DFT results

La3Ir4Zn4 [I-43m] | DFT-PBE | crystal density: 10.29 g/cc | energy relative to competing phases: 113 meV atom⁻¹ | atomization energy per atom: 4.67 eV atom⁻¹ | DOS at the Fermi level: 0.99 per eV per atom
KAgCl2 [Pmn21] | r2SCAN+rVV10 | crystal density: 3.62 g/cc | atomization energy per atom: 3.13 eV atom⁻¹
CaSn2N2 [P-3m1] | optB86b-vdW | crystal density: 5.74 g/cc | energy relative to competing phases: -20 meV atom⁻¹
Zr2SeS2 [C2/m] | DFT-r2SCAN | crystal density: 5.07 g/cc | energy relative to competing phases: 50 meV atom⁻¹ | atomization energy per atom: 5.69 eV atom⁻¹ | DOS at the Fermi level: 0.41 per eV per atom
Li3ZrP2 [P-3m1] | DFT-PBEsol | crystal density: 3.46 g/cc | DOS at the Fermi level: 0.32 per eV per atom
BiSbO3 [Cc] | r2SCAN+rVV10 | crystal density: 7.58 g/cc | energy relative to competing phases: 36 meV atom⁻¹ | atomization energy per atom: 4.18 eV atom⁻¹
B1 ZnO | DFT-r2SCAN | crystal density: 6.96 g/cc | energy relative to competing phases: 103 meV atom⁻¹ | atomization energy per atom: 3.69 eV atom⁻¹ [measured: density = 6.91 g/cm³ (rock salt); ZnO (P63mc): cohesive energy = 728.18 kJ/mol (enthalpy of atomisation at 298.15 K)]
SrAlSiH [P3m1] | DFT-r2SCAN | crystal density: 3.12 g/cc | energy relative to competing phases: -54 meV atom⁻¹ | atomization energy per atom: 3.62 eV atom⁻¹
Ti2CdC MAX phase | DFT-PBEsol | crystal density: 6.28 g/cc | DOS at the Fermi level: 0.56 per eV per atom
LiInSe2 [Pna21] | DFT-r2SCAN | crystal density: 4.39 g/cc | energy relative to competing phases: -72 meV atom⁻¹ | atomization energy per atom: 3.31 eV atom⁻¹ [measured: density = 4.47 g/cm³ (orthorhombic)]
Na2(BF4)F [I41/amd] | r2SCAN+rVV10 | crystal density: 2.43 g/cc | energy relative to competing phases: 51 meV atom⁻¹ | atomization energy per atom: 4.72 eV atom⁻¹
La6SnSb [Fm-3m] | r2SCAN+rVV10 | crystal density: 7.17 g/cc | energy relative to competing phases: 35 meV atom⁻¹ | atomization energy per atom: 4.62 eV atom⁻¹ | DOS at the Fermi level: 1.20 per eV per atom